Mg-Ta co-doped wurtzite AlN with 4.17% Mg and 2.08% Ta on the cation sites, fully relaxed, one Al$_{45}$Mg$_2$TaN$_{48}$ SQS, lowest unconstrained polarization switching pathway found for 48 f.u. by HSE06 on r2SCAN+rVV10 geometries → calculated band-gap energy (at the transition state) 4.08 eV
F-terminated bixbyite Y$_2$O$_3$(111) (3.1 F nm⁻²), reaction Y* + 3 F* + 3 CH4(g) → Y vacancy + Y(CH3)3(g) + 3 HF(g) at a top Y atom (originally bonded to 3 O and 3 F), A = 1.94 nm² per surface cell by RPBE//r2SCAN+rVV10 (remark: r2SCAN+rVV10 missed its lab check on which materials etch) → total reaction energy per atom removed 14.16 eV
interstitial Cl in amorphous In-Ga-Zn-O with an In:Ga:Zn atomic ratio of 4:1:1, three-coordinate chloride site when q = -1, r(In–Cl) = 2.59, 2.72 and 2.72 Å, E$_C$ − E$_F$ = 0, ½Cl$_2$ reference state by DFT-r2SCAN (remark: a learned potential made the glass; not checked against measurements; one site in one model) → formation energy at charge -1 -0.63 eV
gas-phase dissociative ionization e⁻ + SiMe(OMe)3 → SiMe(OMe)2⁺ + OCH3 + 2 e⁻ by PBE0-D3(BJ)//ωB97X-D3(BJ) (remark: not checked against measurements) → minimum energy thermochemically required for the reaction at 0 K 10.94 eV